Simulation summary

crystal, case, method, remark, result
amorphous GaZnO_x (Ga/Zn = 5/1), "Ga atom (with a share of the trapped electrons; neighbours O at 1.83, 1.87 and 1.89 Å; nearest metal Ga at 2.32 Å; 4.73 Å from the defect) at an O vacancy holding one H (charge -1; as H on metal; the missing O was bonded to 3 Ga; nearest metals Ga at 1.8 Å, Ga at 1.8 Å, Ga at 2.5 Å, Ga at 3.4 Å and Ga at 3.7 Å)", LAK ΔSCF on r²SCAN geometries, "not checked against measurements; a learned potential made the glass; metals trap two of the electrons; without the cell's charged background, about 0.2 eV higher per unit of positive charge", core-level Ga 2p binding-energy shift (relative to its element's mean in the defect-free film) -1.19 eV
amorphous In-Ga-Zn-O (In:Ga:Zn = 2:1:1), metal atom (of those within 4 Å) whose 1s level changes most at interstitial H (charge +1), r²SCAN ΔSCF, "not checked against measurements; a learned potential made the glass; without the cell's charged background, about 0.2 eV higher per unit of positive charge; some sites include a lasting rearrangement of the glass", "core-level Ga 2p binding-energy shift (relative to its element's mean in the defect-free film, mean over 7 sites where that is Ga) 0.27 eV; core-level Ga 2p binding-energy shift (relative to its element's mean in the defect-free film, lowest of 7 sites where that is Ga) -0.05 eV; core-level Ga 2p binding-energy shift (relative to its element's mean in the defect-free film, highest of 7 sites where that is Ga) 0.78 eV; core-level In 3d binding-energy shift (relative to its element's mean in the defect-free film, mean over 19 sites where that is In) 0.19 eV; core-level In 3d binding-energy shift (relative to its element's mean in the defect-free film, lowest of 19 sites where that is In) -0.18 eV; core-level In 3d binding-energy shift (relative to its element's mean in the defect-free film, highest of 19 sites where that is In) 0.65 eV"